Simulation summary

| crystal | system | theory | remark | transition level above valence band of In0.5Ga0.5As (+2/+1) [eV] |
|---|---|---|---|---|
| Ga dangling bond (backed by two As and one O) with Si in place of the Ga near the interface of Al2O3 on cation-terminated In0.5Ga0.5As(001) | within In0.5Ga0.5As at 0.3 Å from interface 2, formed by Al2O3 and the lower In0.5Ga0.5As(001) surface ending in a cation plane | r2SCAN | one site in one model; the same calculation in HSE06 missed its lab check | 0.05 |